First-principles data

The recoil ejection of HfCl from the surface of aminated monoclinic HfO2(001), with 3.8 bridging NH2 and 3.8 bridging OH per nm², then modified (NH2 replaced by Cl: 3.8 per nm²) (Hf at z_top − 2.26 Å (z_top = highest atom), HfCl kicked as one unit along the outward normal with its shared ligands, bonded to the surface via 5 Hf-O and 1 Cl-Hf, A = 1.06 nm², T = 0 K, 14.53 eV recoil, single trajectory, fragment = kicked atoms + ligands that went with them − any that came off) was studied in r2SCAN molecular dynamics (remark: may be off, as the trajectory didn't conserve energy well), where its perpendicular kinetic energy of the ejecting fragment, t = 173.23 fs equals 1.15 eV, its perpendicular kinetic energy of the ejecting fragment, t = 228.42 fs equals 0.87 eV, its perpendicular kinetic energy of the ejecting fragment, t = 277.06 fs equals 1.32 eV and its perpendicular kinetic energy of the ejecting fragment, t = 323.53 fs equals 1.33 eV.